DFT results

At the r2SCAN+D4 level, monoclinic PH₂Cl [P2₁/c] shows a cell volume per atom of 17.0 A^3/atom.